Calculated properties

Within HSE, GaAlAsN (R3m) is found to have a density of states within about 0.2 eV of the Fermi energy of 0.061 states/eV per atom. Within PET-OMat-S (machine-learned potential), NaCl-type chromium monocarbide (+0.8% biaxial strain in the (110) plane) is found to have an atomic volume of 9 Å3/atom.